Calculated properties

Calculations on D019 MoCo3 (P63/mmc) with EAM (force field) (remark: without LO-TO splitting) yield an ω_max(Γ) of 290 cm^-1.
Calculations on CrV₂Nb₃ (No. 65) ((001) biaxial strain, ε = +3.6%) with DFT (PBEsol) (remark: without LO-TO splitting) yield an ω_max(Γ) of 257 cm^-1.